Computed values

SrNiAl2 (R3m), Ag substituting for Ni, 25% Ag by DFT-PBEsol => DOS within ~0.4 eV of E$_F$ 0.560 states/eV per atom
ordered TaW$_{1.5}$Mo$_{1.5}$ (Pmm2, no. 25), neutral O in an interstitial position ($\mathrm{O_{i}}$), 32-atom cell by DFT-HSE06 => DOS within ~0.4 eV of E$_F$ 0.361 states/eV per atom
TaSi$_7$C$_8$ (Cm, no. 8), neutral Si vacancy ($\mathrm{V_{Si}}$) (site 6 of 7), 32-atom cell by DFT-PBEsol => DOS within ~0.4 eV of E$_F$ 0.162 states/eV per atom
Ba$_4$In$_2$TeSe$_7$ (P1, no. 1) by DFT-r2SCAN => DOS within ~0.4 eV of E$_F$ 0.073 states/eV per atom
La$_2$AuGa$_7$ (P-4m2, no. 115), neutral La interstitial ($\mathrm{La_{i}}$), 30-atom cell by DFT-PBEsol => DOS within ~0.4 eV of E$_F$ 0.381 states/eV per atom
Au$_4$GeSb$_3$ (Pm-3m, no. 221) by TPSS => DOS within ~0.4 eV of E$_F$ 0.458 states/eV per atom
Mo$_5$Cr$_4$ (I4/mmm, no. 139), neutral Mo vacancy ($\mathrm{V_{Mo}}$) (8-fold site), 27-atom cell by HISS => DOS within ~0.4 eV of E$_F$ 0.516 states/eV per atom
Mg$_2$GaGe (P2$_1$/m, no. 11), neutral Ge vacancy ($\mathrm{V_{Ge}}$), 32-atom cell by DFT (LDA) => DOS within ~0.4 eV of E$_F$ 0.263 states/eV per atom
TaMo$_{10}$ (C2/m, no. 12) by DFT-r2SCAN => DOS within ~0.4 eV of E$_F$ 0.539 states/eV per atom
2H-TaS$_2$, substitutional O on the S site ($\mathrm{O_{S}}$), 1 in 16 by rVV10 (remark: doubtful: the cells may differ in a second way, such as a distortion that only some of them made, so their differences needn't come from the stated change) => DOS within ~0.4 eV of E$_F$ 0.633 states/eV per atom
Mg4Rh2IrAu (C2/m) by DFT-PBEsol => DOS within ~0.4 eV of E$_F$ 0.399 states/eV per atom
CeS$_2$ (P4/nmm, no. 129), substitutional P on the S site ($\mathrm{P_{S}}$) (8-fold site), 1 in 16 by DFT-PBEsol => DOS within ~0.4 eV of E$_F$ 2.794 states/eV per atom, spin polarization near the Fermi level 38.84 %, largest local magnetic moment (spin contribution) 0.447 μ_B
HfTa$_2$WC$_4$ (P2/m, no. 10) by DFT-PBEsol => DOS within ~0.4 eV of E$_F$ 0.315 states/eV per atom
Zr$_5$Te$_4$ (I4/m, no. 87) by optPBE-vdW => DOS within ~0.4 eV of E$_F$ 0.692 states/eV per atom
FeGe$_2$ (I4/mcm, no. 140), substitutional Hf on the Fe site ($\mathrm{Hf_{Fe}}$), 1 in 8 by WC => DOS within ~0.4 eV of E$_F$ 0.558 states/eV per atom, spin polarization near the Fermi level -28.62 %, largest local magnetic moment (spin contribution) 1.712 μ_B
CrPd$_{14}$Te (P4/mmm, no. 123), neutral Cr antisite on the Pd site ($\mathrm{Cr_{Pd}}$) (site 2 of 5), 32-atom cell by DFT-PBEsol => DOS within ~0.4 eV of E$_F$ 1.185 states/eV per atom, spin polarization near the Fermi level 23.15 %, net spin magnetisation per cell 9.28 μ_B, largest local magnetic moment (spin contribution) 3.116 μ_B
Cu$_6$Zn (R-3, no. 148), substitutional Cd on the Zn site ($\mathrm{Cd_{Zn}}$), 1 in 4 by r²SCAN+SOC => DOS within ~0.4 eV of E$_F$ 0.290 states/eV per atom
ordered Sn$_{0.2}$Ge$_{0.6}$Si$_{0.2}$ (Cm, no. 8), neutral Si vacancy ($\mathrm{V_{Si}}$) (site 2 of 2), 30-atom cell by r²SCAN+SOC => DOS within ~0.4 eV of E$_F$ 0.208 states/eV per atom
BaMg8Al4 (I4/mmm), neutral Ba interstitial, 52-atom cell by r²SCAN+D3(BJ)+SOC => DOS within ~0.4 eV of E$_F$ 0.393 states/eV per atom
PdNi$_7$GeSi$_7$ (Pm, no. 6) by vdW-DF2 => DOS within ~0.4 eV of E$_F$ 0.294 states/eV per atom
Zr2Pt3NiSi4 (P-4m2), neutral Pt vacancy (5-fold site), 40-atom cell by WC => DOS within ~0.4 eV of E$_F$ 0.470 states/eV per atom
Ag5In (P-62m), Ga substituting for In, 1 in 6 by DFT-HSE06 => DOS within ~0.4 eV of E$_F$ 0.244 states/eV per atom
hexagonal Sb2Te (P-3m1), Ag substituting for Sb (site 3 of 3), 4.17% Ag by vdW-DF3-opt2 => DOS within ~0.4 eV of E$_F$ 0.293 states/eV per atom
Sr$_2$CaZn$_9$ (C2/m, no. 12) by DFT-HSE06 => DOS within ~0.4 eV of E$_F$ 0.393 states/eV per atom